When Sr3Cu4Ga4 [Immm] is calculated with r²SCAN, the real dielectric function ε_1(633 nm) is -11 and the imaginary part of the dielectric function at 633 nm is 10.
We ran r²SCAN on HfZrBi [P4/nmm] and found that its real dielectric function ε_1(633 nm) is 4.2 and its imaginary part of the dielectric function at 633 nm is 21.